First-principles data

Formula & Space group & Case & Functional & Remark & Result \\
\hline
orthorhombic VNbO$_4$ & Imm2 & (1 0 0) facet, 5.9 Å film & DFT (PBEsol) & - & DOS near E$_F$ (about ±0.2 eV) 0.368 states/eV per atom; spin polarisation in the vicinity of the Fermi level 89.50 %; maximum atom-resolved spin moment 1.151 Bohr magnetons \\
AlVSe4 & P2/m & sheet, 1 layer & DFT-LDA & doubtful & DOS near E$_F$ (about ±0.2 eV) 0.421 states/eV per atom \\
monoclinic ordered GeS$_{0.2}$Te$_{0.8}$ & Cm & (0 1 0) facet, 6.2 Å film & DFT (PBE) & - & mean NN distance 2.613 Å; z$_{max}$ − z$_{min}$ of the slab's atomic positions 4.187 Å; minimum interatomic distance 2.238 Å \\
tetragonal CoSn$_2$ & I4/mcm & (1 0 1) facet, 4.1 Å film & PET-OMat-S (machine-learned potential) & - & γ$_{surf}$ 0.72 J/m² \\